Computed values

PET-MAD-S 1.6+D3(BJ) (machine-learned potential) run on MgZnAsF (space group P6̄m2, no. 187) finished: volume = 18 Å³/atom
DFT-PBEsol run on B₃AlN₂Sb₂ (space group Pmm2, no. 25) finished: volume = 13 Å³/atom